Calculated properties

We ran RPBE on FePtPd₆ (space group P4/mmm) and found that its net spin moment is 0.6 μ_B/atom.
When AuSn₈Sb (space group C222) (at 8 GPa) is calculated with LAK, the average volume per atom is 26 Å^3/atom.
We ran r2SCAN+D3(BJ) on Zn₂PCl (space group P3m1) and found that its E_f is -0.6 eV/atom.
When Sn₂GeSi₂ (space group R3m) is calculated with GGA-PBEsol, the cell parameter a is 4.194 Å, the lattice parameter c is 51.43 Å, the crystal density is 4.658 g/cc, the nearest-neighbor distance averaged over all atoms is 2.531 Å, the shortest center-to-vertex distance in the Ge coordination polyhedron is 2.389 Å and the maximum distance from Ge to its first-shell neighbors is 2.656 Å.